When Ta2Ni3Rh [R-3m, rhombohedral] is calculated with DFT (PBEsol), the E_f is -0.30 eV/atom.
We ran DFT (PBEsol) on MgHg4SeTe4 [R3m, rhombohedral] (remark: without LO-TO splitting) and found that its highest-frequency Γ mode without LO–TO splitting is 286 cm-1.
When Ba2IrO4 [I4/mmm] is calculated with HSE06 hybrid DFT, the V/N is 15.1 Å^3/atom.
When SnSi3 [R-3m] (+3% biaxial strain in the (0001) plane, other dimensions held) is calculated with CHGNet 0.3.0 (machine-learned potential), the lowest optical-branch frequency at the BZ center (negative for an imaginary mode) is 40.21 cm-1.
We ran DFT-LDA on ScIn2AlN4 [R3m, rhombohedral] and found that its m_e* is 0.35 m₀.
We ran mBEEF on CsRbLiGaH6 [P3m1, trigonal] and found that its directionally averaged hole effective mass (harmonic mean) is 1.035 m₀.
We ran r2SCAN+D3(BJ) on Sn2NbTe2 [I4/mmm] and found that its bulk modulus B_0 is 47 GPa.
When Sc4As3S [Cmmm, orthorhombic] is calculated with MACE-MPA-0 (machine-learned potential), the V/N is 20.0 Å^3/atom.
When MgScB4 [Pmmm, orthorhombic] (m/n superlattice, m = 1, n = 1) is calculated with DFT-LDA, the DOS near E_F (about ±0.4 eV) is 0.200 states/eV per atom.
When NaBrCl2 [R-3m, rhombohedral] is calculated with DFT (PBEsol) (remark: doubtful), the c is 11.59 Å.
We ran rSCAN on NbPt2 [P6/mmm] (at 12 GPa) and found that its DOS near E_F (about ±0.2 eV) is 1.080 states/eV per atom and its average Fermi velocity is 4.634 10⁵ m/s.
When TlInZnSiTe4 [I222] (+0.5% uniaxial strain along [100]) is calculated with HSE06 hybrid DFT, the V/N is 31.0 Å^3/atom.
When Hf2TaNbGe2 [P-4m2, tetragonal] is calculated with DFT (PBEsol), the lowest optical-branch frequency at the BZ center (negative for an imaginary mode) is 92.39 cm-1, the e-ph resistivity at room temperature (I ∥ ab) is 13.86 μΩ cm, the c-axis electron-phonon resistivity at room temperature is 37.54 μΩ cm, the λ is 0.244 and the electron mean free path (EMFP) at room temperature is 11.43 nm.
We ran HSE06 hybrid DFT on Na2CdI4 [I-42m, tetragonal] and found that its lowest optical-branch frequency at the BZ center (negative for an imaginary mode) is 19.92 cm-1.
When ordered Mg0.6Zn0.4Se [I-4m2, tetragonal] is calculated with HLE17, the calculated band gap E_g is 2.88 eV.
We ran r2SCAN meta-GGA on MgNb2O6 [C2/m] and found that its theoretical density is 4.556 g/cm3, its average nearest-neighbor distance ⟨d_NN⟩ is 1.872 Å, its cell length a is 9.841 Å, its unit-cell parameter b is 3.745 Å, its c is 6.686 Å and its ∠(a, c) of the conventional cell is 115.1 deg. Experiment gives MgNb2O6 (columbite, Pbcn) a density of 5.04 g/cm³.
We ran HSE06 hybrid DFT on Ga2AlAs3 [F222, orthorhombic] and found that its V/N is 18.6 Å^3/atom.
When MgLu2CoO6 [R-3] is calculated with r2SCAN meta-GGA (remark: without LO-TO splitting), the highest-frequency Γ mode without LO–TO splitting is 710 cm-1.
We ran r2SCAN+SOC on K2SrCd2S4 [C2/m, monoclinic] and found that its E_f is -1.38 eV/atom.
When GaAlPSb [Pmm2] is calculated with TM, the E_f is -0.18 eV/atom.
We ran HSE06 hybrid DFT on NbW4Mo [C2/m, monoclinic] (uniaxial strain ε = -1.5% along [010]) and found that its DOS near E_F (about ±0.2 eV) is 0.305 states/eV per atom, its strain energy per atom is 4.288 meV/atom and its stress along the uniaxial loading direction (positive for tension) is -5.461 GPa.
When PtAu2Cu4 [I4/mmm, tetragonal] is calculated with rVV10, the calculated band gap E_g is 0.00 eV.
When Ba2PtO4 [Cmmm, orthorhombic] is calculated with SevenNet-l3i5 (machine-learned potential), the E_f is -1.67 eV/atom.
We ran r2SCAN meta-GGA on Na2H2I3Br [Fmm2, orthorhombic] (remark: doubtful) and found that its directionally averaged hole effective mass (harmonic mean) is 0.746 m₀.